DFT results

Compound	Symmetry	Case	Functional	Result	lab value
γ-selenium dioxide	Pmc21, no. 26	-	r2SCAN+rVV10	formation energy -0.75 eV/atom	SeO2 (P42/mbc): formation enthalpy -236.1 kJ/mol (298 K)
FeCaLiN2	P3m1, no. 156	(11-20) surface	DFT-r2SCAN	surface energy 1.16 J/m2	-
Mn20Al3C6	Fm-3m	-	DFT-r2SCAN	magnetic moment 0.00 μB/atom	-
chalcopyrite zinc tin nitride	I-42d, no. 122	-	DFT-PBEsol	shear modulus 65 GPa; Young's modulus 170 GPa	-
Fe2VO5	P21/c	-	r2SCAN+U	density 4.11 g/cm³; energy above competing phases 52 meV/atom	-
CuMn3Po4	I-42m, no. 121	(110) surface, treated as non-magnetic	DFT-r2SCAN	surface energy 0.32 J/m2	-
Ru3Ge2	P21	-	DFT-r2SCAN	density 10.53 g/cm³; energy above competing phases 60 meV/atom; cohesive energy 5.49 eV/atom; states at Fermi level 0.51 per eV per atom	-
Nb3InO6	Cmcm, no. 63	-	DFT-r2SCAN	magnetic moment 0.00 μB/atom	-
MnC6S	Amm2, no. 38	-	DFT-HSE06	theoretical band gap 0.00 eV	-
YGe3N3	C2221, no. 20	-	DFT-r2SCAN	density 5.15 g/cm³; energy above competing phases 163 meV/atom; cohesive energy 4.78 eV/atom	-
GeRu2O5	I41/amd, no. 141	-	DFT-r2SCAN	formation energy -1.17 eV/atom	-
Lu2NiO5	Pnma	-	r2SCAN+U	magnetic moment 0.00 μB/atom	-